Computed values

| compound | space group | method | worst-axis resistivity scaling figure of merit ρ_0 × λ [×10⁻¹⁶ Ω m²] |
|---|---|---|---|
| Y3Rh2AuZn3 | P-62m, #189 | r2SCAN meta-GGA | 35.6 |
| U4Al7Si5 | I4/mmm, #139 | r2SCAN meta-GGA | 27.7 |
| NiPtGe2 | P2_1/m, #11 | r2SCAN meta-GGA | 17.9 |
| YNiSn2 | Immm, #71 | r2SCAN meta-GGA | 31.7 |
| BaLaAl | Cmcm, #63 | r2SCAN meta-GGA | 359 |
| TaGa2 | Cmcm | r2SCAN meta-GGA | 25.7 |
| Ag7In2Ga2 | C2/m | r2SCAN meta-GGA | 16.2 |
| Sc2Zr4In3N3 | C2/c, #15 | r2SCAN meta-GGA | 69.3 |
| MgCoGa2 | P2_1/c, #14 | r2SCAN meta-GGA | 168 |
| PdAu2Bi6 | P2_1/c, #14 | r2SCAN+rVV10 | 23.3 |
| Sc2V4Fe3C3 | C2/c, #15 | r2SCAN meta-GGA | 55.6 |
| HfNiGe | Pnma, #62 | r2SCAN meta-GGA | 191 |